DFT results

[DFT (PBE)] Nb2O5 in Pmmn, #59, (100) surface, 9.5 Å thick: ionization energy = 6.29 eV; vs expt.: Nb2O5 (phase not stated): ionisation energy = 7.79 eV
[DFT (r2SCAN)] Au9HgSn2 in C2, #5, (100) surface, 13.2 Å thick (remark: doubtful: it includes the strain energy of another functional's geometry): surface energy = 0.51 J/m2
[DFT (PBEsol)] Rb4AlGa3O8 in P-4m2, #115: mean electron effective mass = 0.34 m_e
[WC] CdZnSeTe in R3m, #160: volume = 28.5 Å³/atom
[DFT (PBEsol)] Ti3MoSi4 in Pmmm, Nb substituting for Mo, under -1.5% of biaxial strain in the (010) plane (on the ordered crystal's own axes), 1 in 4: density of states within about 0.4 eV of the Fermi level = 0.598 states/eV per atom
[DFT (PBE)] AgInSe2 in P4/nmm, #129, (100) surface, 5.9 Å thick (remark: doubtful: it includes the strain energy of another functional's geometry): surface energy = 0.46 J/m2
[DFT (r2SCAN)] SiGe in I-4m2, #119, (100) surface, H-terminated 7.8 Å slab: ionization energy = 4.72 eV
[rev-vdW-DF2] beta-MgCl2 in P-3m1, sheet, 2 layers: hole mass (harmonic mean over directions) = 5.080 m_e